At the r2SCAN level, an O atom (bonded to 1 In, 1 Ga and 2 Zn; 3.78 Å from the defect) at interstitial H (charge +1; as a hydroxyl; nearest metals In at 2.3 Å, Zn at 2.4 Å, Zn at 2.4 Å, Ga at 2.7 Å and In at 2.8 Å) in amorphous InGaZnO4 (cooled at 3 K/ps) (remark: such values missed their lab check; a learned potential made the glass; includes a lasting rearrangement of the glass) shows a ¹⁷O quadrupolar coupling constant C_Q of -2.61 MHz and an asymmetry parameter of the nuclear quadrupole interaction of 0.50.